First-principles data

amorphous SiO2 with 4.1 OH per nm², reaction O-H* + Ru(EtCp)2 → O-Ru(EtCp)* + EtCpH (Ru(EtCp)2 = bis(ethylcyclopentadienyl)ruthenium) at a full inhibitor layer of acetic acid (bound by AcOH + OH* → C2H3O2* + H2O; 3.4 per nm²), less one molecule per cell,, 1.45 nm² cell, gas at 10 Pa | transition-state theory on HSE06-D3(BJ)//r2SCAN+rVV10 (remark: not checked against measurements; one patch of a glass that a learned potential made; the slab has a lower form; with estimated vibrations) | log10 of the net rate per site in s⁻¹, ignoring competing reactions (150 °C): -21.0 | log10 of the net rate per site in s⁻¹, ignoring competing reactions (250 °C): -17.6 | log10 of the net rate per site in s⁻¹, ignoring competing reactions (350 °C): -15.3